Si2Cl6 on NH2/NH-covered amorphous Si3N4 (4.3 and 4.3 per nm², respectively) (undissociated, 0.86 molecules/nm²) was studied in r²SCAN+rVV10 (remark: one small patch, and a learned potential made the glass; the surface is metastable, as it has a lower form), where its shortest interfacial Si-N bond, adsorbate Si to substrate N equals 1.87 Å, its d_min(H···Cl) for N-H···Cl hydrogen bonds donated by the surface equals 2.35 Å, its largest Si-Cl bond length change, adsorbed minus free molecule equals 0.218 Å and its largest Δr(Si–Si) upon adsorption equals 0.036 Å.
Within r2SCAN meta-GGA, La_Pt at the (111) intrinsic stacking fault in Pt (Fm-3m) is found to have a Bader charge of La at the site nearest the fault plane of 1.50 e, a d_min(La–X) at the site nearest the fault plane, X = any neighboring atom of 2.868 Å, a net atomic charge of La from Bader analysis, far from the fault of 1.48 e, a d_NN(La) far from the fault of 2.847 Å and a V_rel (far from the fault) of 13.1 Å^3.
substrate-free 1L-InSe with one adsorbed Sb atom was studied in rev-vdW-DF2 (remark: not checked against measurements), where its E_f(q = 0), referenced to bulk Sb equals 2.59 eV.
Within HSE06 on r²SCAN geometries, a Zn atom (bonded to 3 O at 1.90 to 1.92 Å) in amorphous oxide of In and Zn in the atomic ratio 1:2 (quenched structure 2, no defects) (remark: such values missed their lab check; a learned potential made the glass) is found to have a ⁶⁷Zn quadrupole coupling constant (C_Q) of 53.6 MHz.
Within r2SCAN meta-GGA, hydrogen interstitial (H_i) in a-In-Ga-Zn-O with In:Ga:Zn = 3:1:2 (q = +1, hydroxyl site: O coordinated by In (2.20 Å), In (2.23 Å), In (2.27 Å), next O 1.68 Å away from H) (remark: a learned potential made the glass; this method's wavenumbers just missed their lab check) is found to have a harmonic ν(O-H) of 3042 1/cm, an O–H bond length of 0.999 Å and a H Bader charge of 0.62 e.
Within r²SCAN on HSE06 geometries, Cr at the Hf position in monoclinic HfO2 (charge -1, spin 3/2, about C1 symmetry, nucleus: O with 1 Cr at 1.92 Å and 2 Hf at 2.02 to 2.11 Å, 1.92 Å from the atom with the most spin) is found to have a ¹⁷O quadrupole coupling constant of -2.06 MHz and a spin-up minus spin-down electron count in the atom's Voronoi cell of 0.032 electrons.
Within CCSD(T)//ωB97X-D3(BJ), F⁺ fragment ion production via e⁻ + AlF2(NH2) → AlF(NH2) + F⁺ + 2e⁻ in the gas phase (remark: not checked against measurements) is found to have a thermodynamic energy threshold E_thr at 0 K of 24.15 eV.
CH2CHCHCH2 adlayer on the Ru(0001) surface (supercell area of 1.02 nm²) was studied in RPBE//rev-vdW-DF2, where its adsorption energy per adsorbate averaged over the adlayer, 1.0 per square nanometre, negative if bound equals -1.01 eV, its adsorption energy per adsorbate averaged over the adlayer, 2.0 per square nanometre, negative if bound equals -0.85 eV, its adsorption energy per adsorbate averaged over the adlayer, 2.9 per square nanometre, negative if bound equals -0.73 eV and its adsorption energy per adsorbate averaged over the adlayer, 3.9 per square nanometre, negative if bound equals -0.12 eV.
The reaction [C4H10O3P]* + Mo(cht)(CO)3 → [C4H10O3P]Mo(cht)(CO)2* + CO (Mo(cht)(CO)3 = tricarbonyl(cycloheptatriene)molybdenum) at a full inhibitor layer of butylphosphonic acid (bound by BuPO3H2 + OH* → PC4H10O3* + H2O; 3.4 per nm²) on amorphous SiO2 surface bearing 4.1 OH groups per nm² (A = 1.45 nm², P = 10 Pa) was studied in transition-state theory on ωB97M-V//r²SCAN+rVV10 (remark: not checked against measurements; one patch of a glass that a learned potential made; the separated products may be too high; the slab has a lower form; with estimated vibrations), where its E_A (Arrhenius) for volatile product desorption at 250 °C equals 0.73 eV and its base-10 logarithm of the product desorption rate constant in s⁻¹ at 250 °C equals 8.1.
the gas-phase oxidative addition Ru(PhEt) + CH3OH → RuH(CH3O)(PhEt) (PhEt: ethylbenzene) was studied in ωB97M-V//ωB97X-D3(BJ) (ωB97X-V for some structures) (remark: this method missed its lab check on transition metals' reaction enthalpies), where its enthalpy change from reactants to products at 298 K equals -150.3 kJ/mol, its Δ_rG(100 °C, 1 bar) equals -83.3 kJ/mol, its Δ_rG(200 °C, 1 bar) equals -64.6 kJ/mol, its Δ_rG(300 °C, 1 bar) equals -46.0 kJ/mol and its Δ_rG(400 °C, 1 bar) equals -27.4 kJ/mol.
Within DFT (PBEsol), a single Ru adatom on Ag-substituted W(110) (Ag in 1/4 of the top layer) (remark: the same calculation in r2SCAN+rVV10 missed its lab check on metal adatoms; the added element's arrangement is assumed) is found to have an adatom binding energy relative to the free atom (negative = bound) of -7.657 eV.
Within r2SCAN meta-GGA, Si at the Ba position in tetragonal BaO3Ti (P4mm) (remark: the perfect host is probably unstable at 0 K) is found to have a Si–O nearest-neighbour bond length for charge +2 of 1.68 Å, a Si off-site displacement, q = +2 of 1.52 Å, a Si–O nearest-neighbour bond length for charge +1 of 1.78 Å, a Si off-site displacement, q = +1 of 1.25 Å, a Si–O nearest-neighbour bond length for charge 0 of 1.81 Å and a Si off-site displacement, q = 0 of 1.00 Å.